Calculated properties

| formula | space group | system | theory | remark | result |
|---|---|---|---|---|---|
| VSi2 | P6222 | H trapped at a vacancy of V, H next to 1 V and 2 Si | DFT (r2SCAN) | rough, from a coarse k-mesh | defect relaxation volume -0.1 Å³ |
| intermediate of the gas-phase oxidative addition Rh(acac)(CO) + CH4 → RhH(acac)(CH3)(CO) | - | singlet, with both the old and the new bonds; acac: acetylacetonate | ωB97X-D3(BJ) | - | r_C–H (bond cleaved in the reaction) 1.14 Å; bond order (Mayer) of the C–H bond broken on going from reactants to products 0.82; rhodium–carbon distance for the bond that the reaction forms 2.40 Å; Mayer bond order (MBO) of the Rh–C bond created during the reaction 0.28; rhodium–hydrogen distance for the bond that the reaction forms 1.88 Å; Mayer bond order (MBO) of the Rh–H bond created during the reaction 0.21 |
| gaseous PO2Br | - | name: bromodioxophosphorus | ωB97X-D3(BJ) | - | r(P-O) (center to ligand) 1.449 Å; R_P–Br 2.136 Å; Br–P–O angle 113 °; O-P-O bond angle 134 ° |
| a 4-atom Mo cluster on θ-TaN(0001), with a full layer of NH in the places of the next N | - | lowest heaped or upright form | DFT-PBEsol | an idealized termination | minimum Mo–Mo distance within the cluster 2.35 Å; distance to the nearest surface N atom 2.04 Å; Bader net charge on the supported cluster (positive = electron-deficient) 2.04 e; net Hirshfeld spin moment of the cluster 0.0 Bohr magnetons; cluster–support adhesion energy, E_adh (gas-phase cluster fixed in the adsorbed geometry as reference, positive for binding) 7.78 eV |